* Hf₂Zr₂P₄I₃Cl, 2D form: WC (remark: doubtful: it includes the strain energy of another functional's geometry) ΔE_mix vs. isostructural 2D HfZrP₂Cl₂ and 2D HfZrP₂I₂ 2.481 meV per atom